Formula	Space group	Method	Computed E_gap [eV]
SrHSBr	P6_3mc	PBEsol	3.84